Sr2AuSb (Fm-3m) by r2SCAN+rVV10 => calculated density 6.82 g/cm³, energy relative to competing phases 16 meV/atom, cohesive energy 3.68 eV/atom
Mn4FeGe (Cm) by DFT (r2SCAN) => calculated band gap 0.00 eV
Mg2CdZnS4 (I-42m) by r2SCAN+rVV10 => calculated smallest direct band-gap energy Eg,dir 2.90 eV
orthorhombic aluminum molybdate by r2SCAN+U, for its lowest face => specific surface energy 0.36 J m-2, surface ionization energy 8.46 eV
Hf10Ga3Sb3 (P-62m) by DFT (r2SCAN) => calculated density 11.97 g/cm³, energy relative to competing phases 34 meV/atom, cohesive energy 5.54 eV/atom, total density of states (TDOS) at EF 0.44 per eV per atom
V2Mo13 (P-1) by DFT (r2SCAN) => cell volume per atom 15.3 Å3/atom
CaCO3 (calcium carbonate) (P-1), (001) face by DFT (r2SCAN) => ionization energy 6.28 eV
YSc3O6 (Ia-3) by hybrid DFT (HSE06) => calculated band gap 5.43 eV